With r2SCAN with HSE06 band edges, we obtain for Sm/AlN(000-1) (remark: this method failed its lab check; 4f levels left out) an electron barrier of 2.52 eV and a hole barrier of 3.09 eV.
Calculations on a tetragonal NbP(101)/half-Heusler VFeSb(110) stack with r2SCAN+rVV10 (remark: this method failed a lab check: work of separation) yield a work of separation of 3.54 J/m².